Computed values

[HSE06] tetragonal PTO, Er_Ti defect, 1/8 substitution: calculated energy of the lowest unoccupied state relative to the highest occupied state = 0.000 eV
[PBEsol] In3Ga4Sb7 (P1, triclinic), neutral v_Ga defect (site 1 of 4), 28-atom simulation cell: calculated energy of the lowest unoccupied state relative to the highest occupied state = 0.000 eV
[LDA] zirconium diselenide (P63/mmc, hexagonal), P_Se defect (site 2 of 2), 1/24 substitution: calculated energy of the lowest unoccupied state relative to the highest occupied state = 0.000 eV
[HSE06] Rb2TaSCl5 (I4mm, tetragonal), N_S defect, 1/4 substitution: calculated energy of the lowest unoccupied state relative to the highest occupied state = 1.774 eV, cell spin magnetic moment = 1 μB, maximum site-projected spin moment = 0.681 μB
[HSE06] monoclinic tungsten(VI) oxide (P21/c, monoclinic), Lu_W defect (site 2 of 2), 1/8 substitution: calculated energy of the lowest unoccupied state relative to the highest occupied state = 1.722 eV, cell spin magnetic moment = 3 μB, maximum site-projected spin moment = 0.767 μB
[PBEsol+D3(BJ)] tetragonal copper cadmium germanium selenide, Sn_Se defect, 1/16 substitution: calculated energy of the lowest unoccupied state relative to the highest occupied state = 0.000 eV
[PBE0] PbBiO2F (P21/m, monoclinic), In_Pb defect, 1/6 substitution: calculated energy of the lowest unoccupied state relative to the highest occupied state = 1.921 eV, cell spin magnetic moment = 1 μB, maximum site-projected spin moment = 0.159 μB
[PBEsol] Si12Ge11S (P3m1, trigonal): calculated energy of the lowest unoccupied state relative to the highest occupied state = 0.000 eV
[HSE06] In3NPAs (Cm): calculated energy of the lowest unoccupied state relative to the highest occupied state = 0.083 eV
[r2SCAN] In4PAsSb2 (P3m1), Se substituting for As, 1 in 4: calculated energy of the lowest unoccupied state relative to the highest occupied state = 0.000 eV
[LDA] Ga2Al2AsSb3 (Pmm2, orthorhombic): calculated energy of the lowest unoccupied state relative to the highest occupied state = 0.155 eV
[SCAN+rVV10] Ga2B4As3Sb3 (P3m1, trigonal), neutral v_Ga defect (next to 3 As and 1 Sb), 36-atom simulation cell: calculated energy of the lowest unoccupied state relative to the highest occupied state = 0.000 eV
[SCAN+rVV10] Bi2Sb2S3 (R-3m, rhombohedral), Sn_Sb defect, 1/8 substitution: calculated energy of the lowest unoccupied state relative to the highest occupied state = 0.000 eV
[r2SCAN+SOC] hafnium triselenide, neutral v_Hf defect in a sheet, 32-atom simulation cell: calculated energy of the lowest unoccupied state relative to the highest occupied state = 0.000 eV
[BEEF-vdW] LaIrAs2 (R-3m, rhombohedral), neutral As_Ir defect, 32-atom simulation cell: calculated energy of the lowest unoccupied state relative to the highest occupied state = 0.000 eV
[HSE06+D3(BJ)] diphosphorus pentasulfide (C2/c, monoclinic), Si_P defect, 1/8 substitution: calculated energy of the lowest unoccupied state relative to the highest occupied state = 1.274 eV, cell spin magnetic moment = 0.992 μB, maximum site-projected spin moment = 0.365 μB
[r2SCAN] In4NP3 (R3m), Pb substituting for In (site 6 of 8), 12.5% Pb: calculated energy of the lowest unoccupied state relative to the highest occupied state = 0.000 eV
[HSE06] Ga5Al2Sb7 (R3m), neutral Ga vacancy (site 4 of 5), 42-atom cell (remark: doubtful: a hybrid seldom loses a moment, so this one has probably kept a false state from its start): calculated energy of the lowest unoccupied state relative to the highest occupied state = 0.000 eV, cell spin magnetic moment = 0.000 μB, maximum site-projected spin moment = 0.000 μB
[HSE06] Sn3Si5 (Pm, monoclinic), neutral v_Si defect (site 2 of 5), 32-atom simulation cell: calculated energy of the lowest unoccupied state relative to the highest occupied state = 0.000 eV
[optB88-vdW] In5GaAs5Sb (Cm, monoclinic): calculated energy of the lowest unoccupied state relative to the highest occupied state = 0.045 eV
[HSE06] chalcopyrite lithium aluminum telluride, Co_Al defect, 1/10 substitution: calculated energy of the lowest unoccupied state relative to the highest occupied state = 1.192 eV, cell spin magnetic moment = 4 μB, maximum site-projected spin moment = 2.544 μB
[DD-PBE0] Y2In3Al3N8 (P-4), neutral Y vacancy (site 2 of 2), 32-atom cell: calculated energy of the lowest unoccupied state relative to the highest occupied state = 0.633 eV, cell spin magnetic moment = 3 μB, maximum site-projected spin moment = 0.573 μB
[PBEsol] MgHfNi2Bi2 (Fdd2, orthorhombic), neutral Hf_Bi defect, 24-atom simulation cell: calculated energy of the lowest unoccupied state relative to the highest occupied state = 0.000 eV
[RS-DDH] PdPbF6 (R-3), O substituting for F, 1 in 24: calculated energy of the lowest unoccupied state relative to the highest occupied state = 3.093 eV, cell spin magnetic moment = 1 μB, maximum site-projected spin moment = 0.707 μB
[SCAN0] HfZr2SSe5 (P3m1, trigonal), As_Se defect (site 3 of 5), 1/20 substitution: calculated energy of the lowest unoccupied state relative to the highest occupied state = 0.000 eV
[DD-RSH-CAM] Li2B2S5 (Cmcm), Sb substituting for S (site 1 of 3), 1 in 30: calculated energy of the lowest unoccupied state relative to the highest occupied state = 2.448 eV, cell spin magnetic moment = 1 μB, maximum site-projected spin moment = 0.191 μB
[PBEsol] YIrZn4 (F-43m, cubic), neutral Ir_Y defect, 24-atom simulation cell: calculated energy of the lowest unoccupied state relative to the highest occupied state = 0.000 eV
[r2SCAN] ε-indium monoselenide, Mo_Se defect (site 1 of 2), 1/16 substitution: calculated energy of the lowest unoccupied state relative to the highest occupied state = 0.000 eV
[LDA] Sn3Ge3Se5Te (Cm), Sb substituting for Ge (next to 5 Se and 1 Te), 11.1% Sb: calculated energy of the lowest unoccupied state relative to the highest occupied state = 0.000 eV
[PBEsol] In3Ga2N5 (R3m), neutral In vacancy (site 1 of 3), 30-atom cell: calculated energy of the lowest unoccupied state relative to the highest occupied state = 0.000 eV
[HSE06] LaNiBi (F-43m, cubic), neutral Ni_Bi defect, 24-atom simulation cell: calculated energy of the lowest unoccupied state relative to the highest occupied state = 0.000 eV
[HSE06] 2H-tungsten telluride (P63/mmc, hexagonal), Ni_W defect, 1/8 substitution: calculated energy of the lowest unoccupied state relative to the highest occupied state = 0.000 eV